We ran r2SCAN+rVV10 on I adsorbed on clean Si(111)-2×2 (adatom and rest-atom structure), 2.6 atoms/nm² (surface area of 1.53 nm² per cell) (remark: a rebuilt layer, which a real surface needn't reach) and found that its number of broken back bonds in the cell is 6.

We ran r2SCAN molecular dynamics on one impact of a neutral 15 eV Ar atom on Cu(111) with 9.1 nm⁻² of Cl added to the clean surface (impinging along the normal, 0.1 Å off the middle of the widest gap between top atoms, lateral distances 0.09 Å to Cu sitting 0.5 Å below the top and 1.39 Å to Cu sitting 2.5 Å below the top, 0 K slab, depths referenced to the host's top atom (positive below, negative above)) (remark: one trajectory, not a mean) and found that its depth of the projectile (at 1.3 fs) is -3.51 Å, its depth of the projectile (at 8.9 fs) is -2.86 Å, its depth of the projectile (at 16.6 fs) is -2.21 Å, its depth of the projectile (at 24.3 fs) is -1.56 Å, its depth of the projectile (at 34.9 fs) is -0.88 Å and its depth of the projectile (at 60.2 fs) is -1.41 Å.

When CH3CHOH* on cod-precovered Ru(0001) (1.3 cod/nm²) (1.59 nm² cell, cod: 1,5-cyclooctadiene) is calculated with rev-vdW-DF2, the shortest bond from adsorbate C to surface Ru is 2.16 Å, the shortest bond from adsorbate O to surface Ru is 2.23 Å, the longest C-H bond length within the adsorbate is 1.11 Å, the C-C bond length within the adsorbate is 1.52 Å, the C-O bond length within the adsorbate is 1.49 Å and the O-H bond length within the adsorbate is 0.98 Å.

We ran harmonic transition-state theory on rev-vdW-DF2 on (CH3)2NNH2* dissociation to CH3N(CH2)NH2* and H* on the PhEt-covered Mo(110) surface (1.7 PhEt/nm²) (1.75 nm² cell, PhEt: ethylbenzene) (remark: this method missed its lab check on clean surfaces' barriers; the search may have missed a lower arrangement of the layer; any barrier to entering the layer is left out; may be too fast, as any rise to the separated fragments isn't counted) and found that its log10 of the reaction probability per collision from the gas (300 °C, if the layer doesn't block it) is 0.0.

We ran r2SCAN+rVV10//rev-vdW-DF2 on CH2OH on the methylcyclopentadienyl-modified Rh(111) slab (initial MeCp surface density 1.9 per nm²) (in-plane cell area 1.57 nm²) (remark: the same calculation in rev-vdW-DF2 missed its lab check on clean surfaces; the slab's lower magnetic state isn't used; the clean surface's cell may differ in width) and found that its change in adsorption energy from the clean surface (positive if weaker) is 0.16 eV.

When a Ga atom (bonded to 4 O; 2.77 Å from the defect) at interstitial H (charge -1; as a hydroxyl; nearest metals Zn at 2.3 Å, Zn at 2.5 Å, Zn at 2.6 Å, Zn at 2.6 Å and Ga at 2.8 Å) in amorphous Ga-Zn-O with Ga:Zn = 1:1 is calculated with LAK on r2SCAN geometries (remark: such values missed their lab check; a learned potential made the glass; metals trap two of the electrons; the sign means little, as η is near 1), the quadrupole coupling C_Q of ⁷¹Ga is -8.3 MHz.

We ran DFT (PBEsol) on the band of the rock of CH2 bonded to C and N (mixed with the rock of CH3 bonded to C; the higher in wavenumber of 2 such; one mode per cell) at the reacting site before the step O-SiH2(NEt2)* + H2O → O-SiH2(OH)* + HNEt2 (earlier: SiH2(NEt2)2 binds at O-H and loses NEt2 as HNEt2) on amorphous InGaZnO4 with 6.9 OH per nm² (1.2 nm² cell) (remark: not checked against measurements; one small patch, and a learned potential made the glass) and found that its infrared intensity (per cell, field normal to the surface) is 1.9 km/mol.

When near-interface P_Si in the SiO2/Si3N4 system (site with 1 N and 3 O neighbors in amorphous SiO2, 0.9 Å away from interface 2) is calculated with HISS (remark: one site in one model; the same calculation in HSE06 missed its lab check), the transition level above valence band of amorphous Si3N4 (+1/-1) is 3.03 eV.

When the F_i-Ca_Hf complex in baddeleyite-type HfO2 (N↑ − N↓ equivalent to 1 μB at q = -2 and 0 μB at q = -3, higher-lying local minimum at q = -2) is calculated with DD-r2SCAN (remark: one charge is never the lowest (negative U); the host also self-traps holes; such values missed their lab check), the emission width at 0 K (hole capture at charge -3) is 0.52 eV.

We ran r2SCAN meta-GGA on a Ga atom (bonded to 6 O; to 5 O without the defect; 3.60 Å from the defect) at an O vacancy (charge +2; the missing O was bonded to 3 Ga; nearest metals Ga at 1.9 Å, Ga at 1.9 Å, Ga at 2.0 Å, Ga at 3.1 Å and Ga at 3.2 Å) in amorphous Ga2O3 (remark: such values missed their lab check; a learned potential made the glass; the sign means little, as η is near 1) and found that its quadrupole coupling C_Q of ⁷¹Ga is 19.3 MHz and its field-gradient asymmetry η is 1.

We ran HSE06 hybrid DFT on the Ti_Zr-Mg_Zr complex in monoclinic ZrO2 (charge -1, spin 1/2, about C1 symmetry, nucleus: O with 2 Zr at 2.01 to 2.04 Å and 1 Mg at 2.10 Å, 2.71 Å from the atom with the most spin) (remark: this charge is never the stable one) and found that its isotropic ¹⁷O hyperfine coupling a is -6.85 MHz, its axial ¹⁷O hyperfine coupling b (A∥ = a + 2b) is -6.75 MHz, its quadrupole coupling eQVzz/h of ¹⁷O is 1.07 MHz, its field-gradient asymmetry η is 0.15, its net spin on the atom (in its Voronoi cell) is 0.037 electrons and its net s spin on the atom (in its PAW sphere) is 0.001 electrons.

When the band of the Si-O stretch of OH bonded to Si (the higher in wavenumber of 2 such; one mode per cell) at the reacting site before the step O-H* + Hf(NMe2)4 → O-Hf(NMe2)3* + HNMe2 on 4H-SiC(0001), with one OH on each top Si atom (1.0 nm² cell) is calculated with r2SCAN+rVV10 (remark: not checked against measurements; an idealized termination), the infrared intensity (per cell, field normal to the surface) is 230 km/mol.

When the Mg_Al-Mg_Al complex in theta-Al2O3 in C2/m (lowest-energy structure taken separately for each charge) is calculated with DD-r2SCAN (remark: not checked against measurements), the relaxation volume (charge +1, Fermi level at the valence band top) is 13.4 Å³ and the relaxation volume (charge +1, Fermi level at the conduction band bottom) is 20.6 Å³.

We ran r2SCAN with a full core hole on an O atom (neighbours Zn at 1.98 Å (which has 3 O), Zn at 2.09 Å (5 O), In at 2.20 Å (6 O), In at 2.23 Å (5 O); 2.45 Å from the defect) at an O vacancy (charge 0; the missing O was bonded to 3 In and 1 Zn; nearest metals In at 1.7 Å, Zn at 1.8 Å, In at 2.2 Å, In at 3.0 Å and In at 3.3 Å) in amorphous In-Zn-O with In:Zn = 2:1 (1 eV line broadening, absolute energy scale set by the measured peak of ZnO) (remark: such values missed their lab check; a learned potential made the glass; it may ionize in a larger cell) and found that its onset of the O K-edge absorption (where the cross-section reaches 0.25 Mb) is 530.91 eV, its centroid of the O K-edge absorption (over 528 to 548 eV) is 538.27 eV, its peak energy of the O K-edge absorption (1st of 3 peaks) is 532.9 eV, its peak energy of the O K-edge absorption (2nd of 3 peaks) is 534.6 eV and its peak energy of the O K-edge absorption (3rd of 3 peaks) is 537.8 eV.

We ran PBEsol on r2SCAN geometries on an excess Co atom in non-crystalline Y2O3 (ground-state site in each structural model, averaged over models) (remark: not checked against measurements; a learned potential made the glass) and found that its transition level above valence band (+3/+2) is 0.92 eV and its transition level above valence band (+2/+1) is 1.63 eV.

When S_O in ordered Hf0.5Zr0.5O2 in Pc (polar orthorhombic phase, Hf and Zr in alternate (001) planes, charge -1, spin 1/2, on the O site with 1 Hf and 2 Zr at a mean 2.11 Å, about C1 symmetry, nucleus: Zr with 7 O at 2.09 to 2.22 Å, 3.19 Å from the atom with the most spin) is calculated with HSE06 hybrid DFT (remark: hardly checked against measurements for such a metal; much of the isotropic part may be the PAW potential's error; the isotropic part is numerically unsure by about 3 MHz; the orbital term is left out, and may be large; the isotropic part lacks core polarization), the isotropic ⁹¹Zr hyperfine coupling a is 34.3 MHz.

We ran rev-vdW-DF2//r2SCAN+rVV10 on the removal of one surface atom as H2O(g) on α-quartz SiO2 (0001) carrying 9.7 F/nm² and an adsorbed HF coverage of 5.6 per nm² (surface area of 1.44 nm² per cell) (remark: not checked against measurements; a rebuilt layer, which a real surface needn't reach; an upper bound) and found that its removal energy (at the easiest site found, with any ligands taken from the surface) is 0.95 eV.

We ran LC-ωPBE-D3(BJ)/SMD//B3LYP-D4 on the aqueous cleavage of the Ti-N bond of Ti(OOH)(OH)2-NHTi(OH)3 (a cluster model of titanium nitride in peroxide) by H3PO4 (1 M etchant, 3 more waters treated explicitly, bond from the metal to the incoming group forms first) (remark: this method missed its lab check; the change with temperature is unreliable; the metal has fewer neighbors than in many solids, so may react far more easily than its film; the metal may hold too few waters; ωB97M-V's barriers on metals are below measured ones; forms with a further bridge, which can be much lower, were left out) and found that its log10 of the Eyring rate per bond in s⁻¹ (80 °C, 1 mol/L of etchant) is 7.1 and its log10 of the Eyring rate per bond in s⁻¹ (160 °C, 1 mol/L of etchant) is 8.3.

We ran HISS + one-dimensional multiphonon theory with HSE06 coupling on Pt_Ti in tetragonal SrTiO3 in I4/mcm (total spin moment of 0 μB in the 0 charge state and 1 μB in the -1 charge state) (remark: depends on the cell's size; may include a distortion of the host itself; other routes probably dominate; such values missed their lab check badly, and real capture can be far faster) and found that its direct multiphonon capture cross-section at 300 K (hole capture at charge -1) is 7.9e-24 cm².

When the band of the Si-N stretch of NH2 bonded to Hf and Si (one mode per cell) at the reacting site after the step N-H* + Hf(NMe2)4 → N-Hf(NMe2)3* + HNMe2 on β-Si3N4(0001) with surface densities of 6.0 nm⁻² for NH2 and 6.0 nm⁻² for NH (in-plane cell area of 1.5 nm²) is calculated with DFT (PBEsol) (remark: such values missed their lab check in r2SCAN+rVV10; the product may have lower forms), the harmonic wavenumber is 775 cm-1.

When N at a vacancy of Au near Au on Al's site in AuAl in P21/m (replacing one 2e Al atom whose nearest neighbor is Au at 2.61 Å, cell with β = 92°) is calculated with DFT (PBEsol) (remark: not checked against measurements; may depend on the cell's size), the formation energy relative to that of interstitial N next to a vacancy of Al, vacancy on the 2e Al site whose nearest neighbor is Au at 2.61 Å is -1.15 eV.

When a Cl atom (bonded to 2 Zn of the surface) of reacted ZrCl4 (split into Cl3F2Zr (with F2 from the slab, on O and Zn) and Cl (on Zn)) on fluorinated ZnO(10-10) (wurtzite) with F at 11.9 per nm² (at a coverage of 0.75/nm²) is calculated with r2SCAN ΔSCF on r2SCAN+rVV10 geometries (remark: not checked against measurements; the surface is metastable, as it has a lower form; other products may be lower), the core-level Cl 2p3/2 binding-energy shift (relative to Cl bonded to Zr in gaseous ZrCl4) is -0.25 eV, the initial-state part of the Cl 2p3/2 shift (relative to Cl bonded to Zr in gaseous ZrCl4) is 0.91 eV and the final-state (screening) part of the Cl 2p3/2 shift (relative to Cl bonded to Zr in gaseous ZrCl4) is -1.16 eV.

We ran r2SCAN meta-GGA on Fe_La in A-La2O3 (total spin moment of 5 μB in the 0 charge state and 4 μB in the -1 charge state) (remark: one vibration describes it poorly; the host also self-traps holes; such values missed their lab check) and found that its emission width at 0 K (hole capture at charge -1) is 0.37 eV.

We ran r2SCAN+rVV10 on the etch step *Ga + *NH2 + HCl(g) + H2O(g) → *Ga-Cl + H2O(g) + NH3(g) (HCl turning NH2 into NH3, with H2O as the proton's relay) on GaN(0001) with a mixed termination of 75% Ga–NH2 and 25% Ga–NH3 (surface area of 1.05 nm² per cell) (remark: the polar slab has an unscreened field) and found that its length of the new Ga-Cl bond in the product is 2.31 Å.

When an N vacancy near the interface of Si3N4 on GaN(1-100) (0.5 Å into the GaN from interface 2, at a site bonded to 3 Ga + 1 Si) is calculated with r2SCAN meta-GGA (remark: one site in one model; includes a wider rearrangement of the stack; involves a charge at which the stack's own anions bond to each other; not converged with the cell's size; the same calculation in HSE06 missed its lab check), the transition level above valence band of GaN (+3/+1) is 0.76 eV.

We ran HSE06 hybrid DFT on Cr_Ti in rutile TiO2 in P42/mnm (charge 0, spin 1, about C2 symmetry, nucleus: Ti with 6 O at 1.85 to 2.09 Å, 3.55 Å from the atom with the most spin, mean of 2 alike) (remark: not checked against measurements) and found that its quadrupole coupling eQVzz/h of ⁴⁷Ti is -22.7 MHz and its field-gradient asymmetry η is 0.21.

We ran r2SCAN meta-GGA on a free-standing 1.16 nm thick (0001) film of Ti in P63/mmc (5-layer slab) (remark: magnetic here, unlike the bulk, perhaps spuriously) and found that its relaxed interlayer spacing (layers 1 and 2 from the top) is 2.197 Å, its relaxed interlayer spacing (layers 2 and 3 from the top) is 2.378 Å and its relaxed interlayer spacing (layers 3 and 4 from the top) is 2.378 Å.

When an N vacancy (charge +3; 4.1 Å into the Al0.25Ga0.75N from the interface at the N face (000-1) of GaN; nearest its centre are Al at 2.4 Å, Ga at 2.4 Å and Ga at 2.4 Å) in a stack of pseudomorphic Al0.25Ga0.75N on GaN(0001) is calculated with PBEsol on HSE06 geometries (remark: atoms' shifts narrowly missed their lab check; one small model of the interface; the alloy is an ordered stand-in), the initial-state Al 2p binding-energy shift caused by the defect (one atom 2.4 Å from the defect's centre) is 1.69 eV, the initial-state Ga 2p binding-energy shift caused by the defect (mean over 2 atoms 2.4 Å from the defect's centre) is 1.95 eV, the initial-state Ga 2p binding-energy shift caused by the defect (one atom 2.6 Å from the defect's centre) is 1.71 eV, the initial-state N 1s binding-energy shift caused by the defect (mean over 2 atoms 3.1 Å from the defect's centre, the lower in value of 2 sorts there) is 1.16 eV, the initial-state N 1s binding-energy shift caused by the defect (one atom 3.1 Å from the defect's centre, the higher in value of 2 sorts there) is 1.25 eV and the initial-state Ga 2p binding-energy shift caused by the defect (one atom 3.2 Å from the defect's centre) is 1.17 eV.

When interstitial O at the Σ5 (310)[001] symmetric tilt grain boundary in θ-CuAl2 (1.1 solute atoms per nm²) is calculated with r2SCAN + Landauer transport (remark: this method missed its lab check on pure metals' clean boundaries; may include another fault beside the boundary; may not be converged), the specific resistance added to the clean boundary's is 0.161 fΩ m², the specific resistance is 0.663 fΩ m², the mean electron reflection probability is 38.0 % and the Landauer conductance per area is 0.5736 ×10¹⁵ S/m².

When Ce_Ga in ordered Ga0.125Al0.875N in Cm (ordered phase of the alloy) is calculated with HSE06 hybrid DFT (remark: not checked against measurements), the highest stable charge is 1 e and the lowest stable charge is 0.00 e.

When near-interface As_Ga in the Al2O3/As-terminated In0.5Ga0.5As(001) system (d = 5.4 Å from interface 2 into In0.5Ga0.5As, bottom As-terminated (001) face of In0.5Ga0.5As facing Al2O3, 4-fold As coordination) is calculated with HISS (remark: one site in one model; one charge is only metastable; not converged with the cell's size; the same calculation in HSE06 missed its lab check), the transition level above valence band of In0.5Ga0.5As (0/-2) is 1.02 eV.

We ran r2SCAN meta-GGA on oxygen vacancy near the a-La2O3/a-SiO2 interface (4.0 Å into a-La2O3 from interface 2, 4 La neighbors, EF = E_VBM(a-La2O3), O2 molecule reference) (remark: one site in one model; not checked against measurements) and found that its formation energy (charge 0) is 6.71 eV and its formation energy (charge -1) is 10.23 eV.